Simulation summary

We ran SCAN+rVV10 on F6 Hg1 Sn1 (space group R-3, no. 148) and found that its cell volume per atom is 14 Å³ per atom.

When Al1 Pt2 Ta1 (space group Pmm2, no. 25) is calculated with PBEsol, the cell volume per atom is 15 Å³ per atom.

When P2 Sc1 Ti1 (space group P4/mmm, no. 123) is calculated with HSE06 (remark: without LO-TO splitting), the highest-frequency Γ mode without LO–TO splitting is 421 cm⁻¹.

We ran MS0 on As2 Mo1 (space group C2/m, no. 12) (initial space group C2/m) (remark: doubtful: it includes the strain energy of another functional's geometry) and found that its enthalpy of formation is -0.3 eV atom⁻¹.

We ran PBEsol on Al1 Au1 Ga4 Sb6 (space group P3m1, no. 156) and found that its compression modulus is 54 GPa.

When Hf1 O7 Si2 V1 (space group C2, no. 5) (external pressure of 3 GPa) is calculated with HSE06, the computed E_gap is 3.3 eV.

When Al1 As2 In6 P5 (space group R3m, no. 160) is calculated with HSE12, the computed E_gap is 1.4 eV.

We ran r2SCAN on Ca1 Cd5 (space group P6/mmm, no. 191) and found that its enthalpy of formation is -0.2 eV atom⁻¹.

When Hf3 Sc1 Zr1 (space group Cm, no. 8) is calculated with rev-vdW-DF2, the computed E_gap is 0.0 eV.

We ran r2SCAN on SrCdSn2P4 (space group I-4) and found that its average electron effective mass is 0.10 m0.

When Hf3 Pb1 (space group Cmcm, no. 63) is calculated with PBEsol, the density of states within about 0.2 eV of the Fermi energy is 0.786 states/eV per atom.

We ran HSE06 on Mn3 Ni6 Pd2 Pt1 (space group C2/m, no. 12) (remark: doubtful: the cell isn't fully relaxed) and found that its cell volume per atom is 13 Å³ per atom.

When C1 N1 Ti3 W1 (space group Amm2, no. 38) is calculated with PET-MAD-S 1.6 (machine-learned potential), the cell volume per atom is 12 Å³ per atom.

When F6 Pb1 Sr1 (space group R-3, no. 148) is calculated with HSE06, the computed E_gap is 6.1 eV.

We ran MACE-MPA-0 (machine-learned potential) on Au1 Cu1 Pt2 (space group P4/mmm, no. 123) and found that its enthalpy of formation is 0.0 eV atom⁻¹.

We ran HSE06 on Sn2 Zn1 Zr1 (space group P4/mmm, no. 123) (external pressure of 1.5 GPa) and found that its lowest optical phonon frequency at Γ (imaginary shown as negative) is 68.77 cm⁻¹.